DFT results

At the r²SCAN level, monoclinic sodium antimony disulfide [C2/c, No. 15] (T/K = 300) shows a lattice thermal conductivity of 1.4 W/(m K), an isotopically pure lattice thermal conductivity of 1.4 W/(m K), a lattice thermal conductivity in 100 nm grains of 1.2 W/(m K), a lattice thermal diffusivity of 0.89 mm²/s, an isochoric heat capacity of 1.60 MJ/(m³ K) and a heat capacity weighted anharmonic linewidth percent of frequency of 5.1. At the r2SCAN+rVV10 level, Ca3BiN [P63/mmc] (at 600 K) shows a lattice thermal conductivity (a) of 1.4 W/(m K), a lattice thermal conductivity (b) of 1.4 W/(m K) and a lattice thermal conductivity (c) of 5.5 W/(m K). At the r2SCAN+rVV10 level, CePdBi [F-43m] (at 600 K) shows a frequency below which heat is carried (50%) of 48 cm-1 and a frequency below which heat is carried (90%) of 88 cm-1. At the r2SCAN + spin-orbit coupling level, conduction electrons in AgZrF5 [Immm, No. 71] shows a highest power factor over relaxation time (with a coefficient of at least 100 microvolt per K, 300 K) of 3.4 ×10¹⁰ W/(m K² s). At the r2SCAN + spin-orbit coupling level, Y3O3S [R-3, No. 148] (remark: The undoped crystal's own electrons and holes change the coefficient by 10 μV/K or more up to 10¹⁸ per cm³ at 600 K and up to 10¹⁹ at 900 K, and the second set's often at heavier doping and lower temperature too. Those values, of which some even have their sign reversed, hang on the gap, and on giving electrons and holes the same relaxation time. r2SCAN usually makes a gap too narrow. HSE06 gives these bands a gap of 1.39 eV) shows a undoped Seebeck coefficient with scattering by density of states (600 K) of -746 μV/K and a undoped Seebeck coefficient with scattering by density of states (900 K) of -498 μV/K. According to r2SCAN and r2SCAN+rVV10, copper(I) sulfate (Cu2SO4) [Fddd, No. 70] has an electronic permittivity of 3.76, an ionic permittivity of 3.90, a refractive index of 1.94, a birefringence of 0.162, a reflectance below the gap of 0.102 and an electronic polarisability of 9.72 Å³ per formula unit. At the HSE06 + spin-orbit coupling level, conduction electrons in La3RhO6 [R-3, No. 148] (remark: The electrons are so heavy that they may hop rather than move in bands, which the calculation assumes) shows a Seebeck coefficient at 900 K (doping 1e+18 per cm³) of -813 μV/K, a Seebeck coefficient at 900 K (doping 1e+19 per cm³) of -615 μV/K, a Seebeck coefficient at 900 K (doping 1e+20 per cm³) of -416 μV/K and a Seebeck coefficient at 900 K (doping 1e+21 per cm³) of -213 μV/K. According to r²SCAN, Ag2Nb4O11 [Cc, No. 9] has a rms displacement along one axis at 0 K (Ag) of 0.052 Å, a rms displacement along one axis at 0 K (Nb) of 0.035 Å and a rms displacement along one axis at 0 K (O) of 0.059 Å. According to HSE06 + spin-orbit coupling, hole transport in lanthanum oxysulfate (La2O2(SO4)) [C2/c, No. 15] has a highest power factor over relaxation time (300 K) of 29 ×10¹⁰ W/(m K² s), a highest power factor over relaxation time (600 K) of 35 ×10¹⁰ W/(m K² s) and a highest power factor over relaxation time (900 K) of 34 ×10¹⁰ W/(m K² s). According to r²SCAN, SnIrS [P2_1/c, No. 14] has a vibrational free energy (50 K) of 35 meV/atom, a vibrational free energy (100 K) of 32 meV/atom, a vibrational free energy (200 K) of 15 meV/atom, a vibrational free energy (298 K) of -12 meV/atom, a vibrational free energy (600 K) of -137 meV/atom and a vibrational free energy (1000 K) of -362 meV/atom. According to r2SCAN+U, LaCoIrO6 [P312, No. 149] (T/K = 300) has a frequency below which heat is carried in 100 nm grains (50%) of 75 cm-1 and a frequency below which heat is carried in 100 nm grains (90%) of 271 cm-1. At the r2SCAN+U and HSE06 level, NiMn4O8 [C2/m, No. 12] shows a highest polar longitudinal frequency of 723 cm-1. According to r²SCAN, Ba2HfTiO6 [P4mm] (remark: signs depend on the cell's orientation) has an electrons' part of the Pockels coefficient (r51) of 0.81 pm/V, an electrons' part of the Pockels coefficient (r33) of 0.34 pm/V and an electrons' part of the Pockels coefficient (r13) of 0.76 pm/V. At the r2SCAN+U level, KNiAsO4 [R-3, No. 148] (remark: without LO-TO splitting) shows a highest zone-center phonon of 891 cm⁻¹. According to r²SCAN, Sr4BiAsO [I4mm, No. 107] (remark: signs depend on the cell's orientation) has a second-harmonic coefficient (d33) of 10.5 pm/V and a second-harmonic coefficient (d31) of -7.37 pm/V. According to r²SCAN, Cu2ZrTeSeS [C2/m, No. 12] (T/K = 300) has a lattice thermal conductivity of 2.2 W/(m K), an isotopically pure lattice thermal conductivity of 2.2 W/(m K), a lattice thermal conductivity in 100 nm grains of 1.5 W/(m K), a lattice thermal diffusivity of 1.3 mm²/s, an isochoric heat capacity of 1.68 MJ/(m³ K) and a heat capacity weighted anharmonic linewidth percent of frequency of 3.1.